peroxide-type STH defect (q = +2) in a-InGaZnO$_{4}$ (low density, 5.24 g cm⁻³), within a few Å of a VBM O site, initial bond lengths: O–Ga 1.88 Å, O–Zn 1.90 Å, O–In 2.06 Å / HISS (remark: a learned potential made the glass; not checked against measurements, and a related check on crystals missed; a single hole may be bound too weakly; one site in one model) / correlation energy U: -0.31 eV
(101) face of α-cristobalite (SiO$_{2}$) bearing 4.9 single silanols (≡Si–OH) per square nanometre, reaction O-InMe2* + NH2 → O-InMe(CH2)* + NH3 (hydrogen abstraction by a radical; following O-H* + InMe3 → O-InMe2* + CH4; the grafted In is bonded to one O and one OH of the surface), cell area 1.63 nm² / rev-vdW-DF2//r2SCAN+rVV10 (remark: not checked against measurements) / energy of the separated products relative to the separated reactants: -0.25 eV / net energy change for adsorption plus surface reaction, starting from separated reactants and excluding product desorption: -0.45 eV / desorption energy of the gas-phase product: 0.20 eV
ruthenium metal in Fm$\bar{3}$m, #225, Pd_Ru at the ISF on the (111) plane / r2SCAN (VASP) (remark: not checked against measurements) / ΔE$_{seg}$ (site adjacent to the fault plane, nearest position, negative = segregation favored): 0.441 eV / segregation energy at the lowest-energy site near the fault (negative = bound): -0.050 eV
hydroxylated m-HfO$_{2}$($\bar{1}$11) with terminal and bridging OH coverages of 2.3 and 2.3 nm⁻², surface Hf atom (bonded to 6 O, and to Ru of the adsorbate; 1.9 Å below the adsorbate-free surface's top heavy atom) beside the adsorbed product of the step O-H* + RuCp2 → O-Ru(C5H5)* + CpH, coverage = 0.76/nm2 / r2SCAN ΔSCF on r2SCAN+rVV10 geometries (remark: its lab check passed, but had no case like this; the product may have lower forms; less sure for a transition metal in a compound) / Hf 4f7/2 CLS relative to the substrate component: -0.33 eV / initial-state component of the Hf 4f7/2 binding energy shift with respect to the substrate line: -0.23 eV / screening component of the substrate-referenced hafnium 4f7/2 binding-energy shift: -0.10 eV
Ru at the Σ11 (332)[1-10] symmetric tilt grain boundary in bcc Mo, one solute atom per 0.93 nm² / r2SCAN (remark: only its sign was checked against measurements) / free-surface minus interface segregation energy per solute atom (Rice-Wang, negative = embrittling), with the most stable site on either fracture surface: 0.54 eV / ΔW$_{sep}$ (solute at its lowest-energy fracture-surface site): 0.09 J m⁻²
SiH$_{3}$SiH$_{2}$SiH$_{2}$ adsorbed on the Si-terminated (111) face of C54-type TiSi$_{2}$ after preadsorption of 8.8 Br atoms per nm², supercell area of 1.36 nm² / RPBE//rev-vdW-DF2 (remark: the same calculation in rev-vdW-DF2 missed its lab check on clean surfaces; the surface itself rearranges; the layer rearranges into a higher form than its reference, and a lower one may exist; the layer has a lower arrangement that the search missed; the search may have missed a lower arrangement of the layer; may include a further rebuilding of the surface; the layer is metastable) / formation energy relative to SiH$_{4}$(g) and H$_{2}$(g): 1.32 eV / ΔΔE_ads vs. clean surface (positive = weaker binding): 0.90 eV
diamond cubic Si in Fd-3m, interstitial Fe, charge +1, 3 unpaired electrons / HSE06 (remark: its small supercell probably lowers the symmetry; rough, as its electronic state depends on the k-points) / nearest-neighbor Fe–Si distance: 2.38 Å / Fe–Si stretching force constant for the nearest Si atom: 4.4 eV/Å² / interatomic distance r(Fe–Si) to the 2nd through 3rd closest Si atoms: 2.43 Å / bond-stretching force constant between iron and each of its 2nd to 3rd closest silicon atoms: 3.6 eV/Å² / distance between Fe and its 4th closest Si neighbour: 2.50 Å / k$_{stretch}$(Fe–Si) for the 4th nearest Si: 3.6 eV/Å²